Computed values

Compound, Symmetry, Method, Enthalpy of formation [eV per atom], observed
FeRbSBr₂, "Immm, No. 71", r2SCAN+rVV10, -1.14, -
BiCo₂Y₆, "Immm, No. 71", r2SCAN+rVV10, -0.27, -
CoO, "Cmc2₁, No. 36", r2SCAN+U, -1.23, "CoO (cubic, Fm-3m): formation enthalpy -237.9 kJ/mol (298.15 K)"
KHP₂O₆, "P1, No. 1", r²SCAN, -2.17, -
Al₅Pd₃Ce, "Cmcm, No. 63", r²SCAN, -0.74, -
MgNiFe2Te4, I-42m, r²SCAN, -0.21, -
Ba₃Sb₂, "P-3m1, No. 164", r2SCAN+rVV10, -1.28, "Ba3Sb2 (phase not stated): formation enthalpy -733 kJ/mol, or -1.52 eV/atom"
ZrMgF₆, "R-3, No. 148", r2SCAN+rVV10, -3.99, -
BeIrHf, "P-62m, No. 189", PBEsol, -0.81, -
LaNaS₂, "Cmmm, No. 65", HSE06, -2.02, -
SnGa₂BaSe₆, "P1, No. 1", r2SCAN+rVV10, -1.00, -
La2Mn2O3Se2, I4/mmm, PBE, -2.13, -
AlCuNi₅Mn, "Immm, No. 71", r²SCAN, -0.26, -
L12 MnNi3, Pm-3m, r²SCAN, -0.20, -
Co₂Sr₂O₅, "Cmcm, No. 63", r2SCAN+U, -2.07, -
Fe₃NiLi₂F₁₂, "P2, No. 3", HSE06, -2.71, -